The point defect B_Mo in 3R-molybdenum(IV) sulfide was studied in DD-RSH-CAM (remark: this method missed its lab check), where its (0/-1) defect level above the top of the valence band equals 0.28 eV, its (0/-1) defect level below the bottom of the conduction band equals 1.10 eV, its (-1/-2) defect level above the top of the valence band equals 0.87 eV and its (-1/-2) defect level below the bottom of the conduction band equals 0.51 eV.
The point defect Au_Al in aluminum nitride was studied in G0W0@r²SCAN + r²SCAN relaxation energies (remark: spin-orbit coupling matters here, and is left out; less sure for a partly filled d or f shell; the host's gap may be too narrow; not converged with the cell's size; not checked against measurements), where its (-1/-2) defect level above the top of the valence band equals 3.14 eV.
The point defect Ba_Hf in monoclinic hafnium dioxide was studied in DD-RSH-CAM, where its (+3/+1) defect level above the top of the valence band equals 1.56 eV, its (+3/+1) defect level below the bottom of the conduction band equals 5.22 eV, its (-1/-2) defect level above the top of the valence band equals 2.29 eV and its (-1/-2) defect level below the bottom of the conduction band equals 4.49 eV.
Within G0W0@r²SCAN + r²SCAN relaxation energies, the point defect P_Al in CuAu-ordered Ga₀.₅Al₀.₅As (P4̄m2) (an ordered alloy) (remark: not converged with the cell's size; not checked against measurements) is found to have a (+2/+1) defect level above the top of the valence band of 0.87 eV and a (+1/0) defect level above the top of the valence band of 1.12 eV.